| Crystal | Symmetry | Method | ρλ product along the least favorable axis [×10⁻¹⁶ Ω m²] |
|---|---|---|---|
| La2MgNi3Sb4 | P-4m2 | r2SCAN | 39.5 |